We ran r²SCAN on the (110) surface of Fe8Co [I4/mmm] (11.9 Å film) and found that its density of states within about 0.2 eV of the Fermi energy is 0.757 states/eV per atom, its spin polarization near the Fermi level is -66.68 % and its largest atomic spin magnetic moment is 3.007 μ_B.

When a (100) slab of Mg$_6$AgAl [I4/mmm] (11.2 Å thick layer) is calculated with HSE06, the density of states within about 0.2 eV of the Fermi energy is 0.358 states/eV per atom.

We ran r2SCAN+SOC on a (110) slab of Mg$_3$PtPd$_2$ [P4/mmm] (12.7 Å thick layer) and found that its density of states within about 0.2 eV of the Fermi energy is 0.403 states/eV per atom.

We ran HSE06 on a (010) slab of Fe$_2$C (diiron carbide) [Pbcm] (9.7 Å thick layer) and found that its density of states within about 0.2 eV of the Fermi energy is 0.183 states/eV per atom, its spin polarization near the Fermi level is -24.05 % and its largest atomic spin magnetic moment is 3.116 μ_B.

We ran r2SCAN+D3(BJ)-ATM on a (110) slab of B2 ScZn (7.0 Å thick layer) and found that its density of states within about 0.2 eV of the Fermi energy is 0.924 states/eV per atom.

When RhNi$_3$ [Pmmn] is calculated with HSE06, the density of states within about 0.2 eV of the Fermi energy is 0.379 states/eV per atom, the spin polarization near the Fermi level is -41.11 % and the largest atomic spin magnetic moment is 1.091 μ_B.

When a (101) slab of Ti$_5$Se$_4$ [I4/m] (12.9 Å thick layer) is calculated with LDA, the density of states within about 0.2 eV of the Fermi energy is 0.960 states/eV per atom.

We ran HISS on a (110) slab of Ir$_2$PdGa$_3$ [P4/mmm] (8.2 Å thick layer) (remark: doubtful) and found that its density of states within about 0.2 eV of the Fermi energy is 0.411 states/eV per atom.

When the (100) surface of Pd4Au3Sn2 [C2/m] (8.4 Å film) is calculated with optPBE-vdW, the density of states within about 0.2 eV of the Fermi energy is 0.446 states/eV per atom.

When a (11$\bar{2}$0) slab of TaAlN$_2$ [P3m1] (4.7 Å thick layer) is calculated with PBEsol, the density of states within about 0.2 eV of the Fermi energy is 0.317 states/eV per atom.

When Hf2RuRh [Fm-3m] is calculated with HSE06, the density of states within about 0.2 eV of the Fermi energy is 0.666 states/eV per atom and the ⟨v$_F$⟩ is 4.893 10⁵ m/s.

When TiNb3C2P2 [P3m1] is calculated with r2SCAN+SOC, the density of states within about 0.2 eV of the Fermi energy is 0.269 states/eV per atom.

When a (001)-cut slab of Ni$_8$Ga$_2$Sb (thickness t ≈ 11 Å (ordered-cell indices), Co substitution at the outermost Ni sites) is calculated with r²SCAN, the density of states within about 0.2 eV of the Fermi energy is 0.725 states/eV per atom, the spin polarization near the Fermi level is -20.61 % and the largest atomic spin magnetic moment is 1.989 μ_B.

When a (100) slab of ScAgGa [Immm] (4.5 Å thick layer) is calculated with PBEsol, the density of states within about 0.2 eV of the Fermi energy is 1.011 states/eV per atom.

We ran HSE06 on BaCuSe$_2$ [P4/nmm] and found that its density of states within about 0.2 eV of the Fermi energy is 0.249 states/eV per atom.

We ran HSE06 on a (010)-cut slab of Hf$_2$S$_3$ (around 11 Å in thickness) and found that its density of states within about 0.2 eV of the Fermi energy is 0.322 states/eV per atom.

When a (100) slab of NbMoN [P4/nmm] (12.3 Å thick layer) is calculated with r²SCAN, the density of states within about 0.2 eV of the Fermi energy is 0.477 states/eV per atom.

We ran r2SCAN+D3(BJ)-ATM on a (11$\bar{2}$0) slab of Mg$_4$Pd$_3$Au [R$\bar{3}$m] (11.2 Å thick layer) and found that its density of states within about 0.2 eV of the Fermi energy is 0.343 states/eV per atom.

When a (100) slab of In$_3$BiTe$_4$ [I4/mmm] (9.4 Å thick layer) is calculated with PBEsol, the density of states within about 0.2 eV of the Fermi energy is 0.579 states/eV per atom.

We ran TM on Mg$_5$Cu [P$\bar{6}$2m] and found that its density of states within about 0.2 eV of the Fermi energy is 0.284 states/eV per atom.

We ran HSE06 on Sc3Ru3Ge2Si [P-62m] and found that its density of states within about 0.2 eV of the Fermi energy is 0.129 states/eV per atom.

We ran optB88-vdW on a (10$\bar{1}$0) slab of ZrNb$_2$CN$_2$ [P$\bar{3}$m1] (10.9 Å thick layer) and found that its density of states within about 0.2 eV of the Fermi energy is 0.393 states/eV per atom.

We ran PBEsol on a (110) slab of Au$_4$Al$_3$ [I4/mmm] (7.3 Å thick layer) (remark: doubtful) and found that its density of states within about 0.2 eV of the Fermi energy is 0.339 states/eV per atom.

We ran HSE06 on a (100) slab of SrCu$_2$AsSb [P4/nmm] (4.4 Å thick layer) and found that its density of states within about 0.2 eV of the Fermi energy is 0.270 states/eV per atom.

We ran PBEsol on Hf$_2$Zr$_2$CN [Cmmm] and found that its density of states within about 0.2 eV of the Fermi energy is 0.558 states/eV per atom, its G$_{Hill}$ is 102.2 GPa, its Young's modulus (Voigt–Reuss–Hill average) is 259.2 GPa, its Poisson's ratio from the Hill-averaged bulk and shear moduli is 0.269, its polycrystalline P-wave velocity is 5.718 km s⁻¹ and its transverse sound velocity v$_t$ of the polycrystalline aggregate is 3.216 km s⁻¹.

When a (11$\bar{2}$0) slab of Hf$_2$S (dihafnium sulfide) [P6$_3$/mmc] (8.4 Å thick layer) is calculated with HSE06, the density of states within about 0.2 eV of the Fermi energy is 0.416 states/eV per atom.

When a (100) slab of BaIr$_2$As$_2$ [I4/mmm] (8.1 Å thick layer) is calculated with PBEsol, the density of states within about 0.2 eV of the Fermi energy is 0.333 states/eV per atom.

We ran PBEsol on a (100)-cut slab of Cr$_4$Ru (~10 Å slab cut parallel to the {210} planes of the cubic parent structure) and found that its density of states within about 0.2 eV of the Fermi energy is 1.066 states/eV per atom.

When a (001)-cut slab of Ta$_2$Pt$_4$Ni$_3$ (thickness t ≈ 8 Å (ordered-cell indices), Ru substitution at the outermost Ni sites) is calculated with LDA (VWN), the density of states within about 0.2 eV of the Fermi energy is 1.243 states/eV per atom.

When MgTaGe [P4/nmm] is calculated with LDA, the density of states within about 0.2 eV of the Fermi energy is 0.390 states/eV per atom.

When a (100) slab of VMoRu [P4/nmm] (6.0 Å thick layer) is calculated with r²SCAN, the density of states within about 0.2 eV of the Fermi energy is 0.907 states/eV per atom.

When a (010) slab of Sr$_3$Mg$_2$Au$_3$Sn [Amm2] (6.7 Å thick layer) is calculated with N12, the density of states within about 0.2 eV of the Fermi energy is 0.557 states/eV per atom.